B7InN8 [Amm2, orthorhombic] | HSE06@PBE | calculated band gap: 2.3 eV
CoFe4Ni3 [P4mm, tetragonal], -1.2% biaxial strain in the (100) plane | MEAM (force field) | energy difference ΔE with respect to the unstrained lattice: 3.608 meV per atom | mean biaxial stress (tension positive): -4.256 GPa